{"compound": "Ga₄Re₃MnSi₄", "space_group": "I4mm, No. 107", "system": "-1.5% uniaxial strain parallel to [110]", "method": "PET-MAD-S 1.6 (machine-learned potential)", "strain energy per atom [meV/atom]": 2.700, "applied uniaxial stress (σ > 0 for tension) [GPa]": -4.250}